Computed values

According to PBEsol, CaHfPd₇Hg₃ (Pm) (on the lattice of CaHfCu7Hg3) has a density of states within about 0.4 eV of the Fermi level of 0.381 states/eV per atom.